Simulation summary

a free-standing (-201) film of 6 cation layers cut from β (C2/m) Ga2O3, indexed on a 12.2 × 3.0 × 5.8 Å cell, at +2% biaxial strain, bare / r2SCAN+rVV10 (remark: not checked against measurements; the k-mesh can miss a band edge) / ionisation energy (mean of both faces): 7.92 eV / electron affinity (mean of both faces): 5.13 eV / calculated band gap (counting any surface states): 2.80 eV
gas-phase dissociation AlMe2(OSiH3) → AlMe2 + SiH3O / CCSD(T)//ωB97X-D3(BJ) (remark: not checked against measurements) / bond dissociation energy at 0 K: 6.01 eV
bis(1-dimethylamino-2-propoxo)copper adsorbed on bare Cu(111), coverage 0.67 per nm², intact / vdW-DF2 (remark: the same calculation in r2SCAN+rVV10 missed its lab check; partly dissociated, with a bond stretched by over 18%) / adsorption energy (negative if bound): -1.83 eV
gaseous TiCl(NMe2)2, name: chlorobis(dimethylamido)titanium / binary-encounter-Bethe (BEB) theory on Hartree-Fock orbitals with an ωB97M-V threshold (remark: not checked against measurements; Hartree-Fock's electronic state may differ from DFT's) / total electron-impact ionization cross section at 50 eV: 20.4 Å² / total electron-impact ionization cross section at 70 eV: 21.8 Å² / total electron-impact ionization cross section at 100 eV: 21.3 Å² / total electron-impact ionization cross section at 200 eV: 17.0 Å² / total electron-impact ionization cross section at 500 eV: 10.1 Å² / total electron-impact ionization cross section at 1000 eV: 6.11 Å²
amorphous In-Ga-Zn oxide (In:Ga:Zn = 2:1:2) / r2SCAN (remark: a learned potential made the glass) / share of Zn atoms with coordination number 3: 1 % / share of Zn atoms with coordination number 4: 78 % / share of Zn atoms with coordination number 5: 20 % / share of Zn atoms with coordination number 6: 1 %
monoclinic hafnium oxide, Sn_{Hf}–O_{i} center, charge -2, atom: Sn with 7 O at 2.03 to 2.32 Å, part of the defect / r2SCAN / Bader charge of Sn (ground state): 2.53 e
N vacancy near the interface of Al0.25Ga0.75N strained in-plane to the GaN(0001) lattice, 6.2 Å into the GaN from interface 2, the N face, (000-1), of GaN against Al0.25Ga0.75N, at a site bonded to 4 Ga / HSE06 (remark: one site in one model) / net spin moment (charge state +1): 0.00 μB / shortest distance across the vacancy, Ga-Ga (charge state +1): 3.21 Å
low-density amorphous InGaZnO4 (4.75 g/cm³) with one O atom replaced by F, at an O site originally bonded to Ga at 1.84 Å, Ga at 2.02 Å, In at 2.25 Å, Zn at 2.35 Å / HISS (remark: a learned potential made the glass; not checked against measurements; one site in one model) / reaction energy of filling the O vacancy (negative if favourable) (from ½F2, charge 0 when empty and +1 when filled, Fermi level at the conduction band minimum): -4.89 eV
gas-phase reaction Mo((CH3)3CN)2(N(CH3)2)2 → Mo((CH3)3CN)2(N(CH3)2) + N(CH3)2 / ωB97M(2)//PBE0-D3(BJ) (remark: not checked against measurements) / reaction enthalpy at 298 K: 318.2 kJ/mol
amorphous In-Ga-Zn oxide (In:Ga:Zn = 10:1:1), O atom (bonded to 3 In; 3.51 Å from the defect) at interstitial H (charge -1; as a hydroxyl; nearest metals In at 2.6 Å, Ga at 2.7 Å, In at 2.7 Å, In at 2.7 Å and In at 2.8 Å) / LAK on r2SCAN geometries (remark: such values missed their lab check; a learned potential made the glass; it may ionize in a larger cell; metals trap two of the electrons, and in HSE06 such forms are almost never as stable as charge +1) / quadrupole coupling C_Q of ¹⁷O: 4.52 MHz
unmodified α-Al2O3(0001) surface, ligand transfer O* + CF4 → O-CF3* + F*, which hands F to a top Al atom (originally bonded to 3 O), 1.37 nm² cell / r2SCAN+rVV10 / zero-point correction to the activation barrier (from the adsorbed state): -0.03 eV / zero-point correction to the transition-state energy (relative to the separated reactants): 0.00 eV / zero-point correction to the adsorption energy before reaction: 0.03 eV
a Ru vacancy in a stack of amorphous HfO2 between Ru(0001) electrodes, 4.2 Å inside the electrode from interface 1, at a site bonded to 12 Ru, 10.5×10¹³ per cm² / HSE06 (remark: one site in one model; run without spin; a hybrid's energy for a metal is a doubtful reference; not checked against measurements) / formation energy at the electrode's Fermi level (against hcp Ru): 2.98 eV